Calculated properties

RPBE//rev-vdW-DF2 gives the reaction Mo(C6H6)2* + O* → Mo(C6H6)* + cyclo[CH(O)CHCHCHCHCH]* on Mo(321) (remark: an adsorbate's ring lies on the surface, and has nearly left its metal; the barrier may be far too high, as the path may not begin at the reactant's lowest pose; only an estimate, as no saddle converged) an activation barrier from the separately adsorbed reactants of 2.86 eV.